{"formula": "F6NaTl2Tm", "sg": "No. 12", "xc": "r2SCAN", "splitting of the top two valence bands [eV]": 0.00}
{"formula": "C10H16O2", "sg": "No. 9", "xc": "r2SCAN+rVV10", "splitting of the top two valence bands [eV]": 0.03}